First-principles data

Formula & Functional & Energy relative to the starting structure [eV] \\
\hline
Si: the Si(001) surface with 3 O added, structure 285c70 & PBEsol & -4.14 \\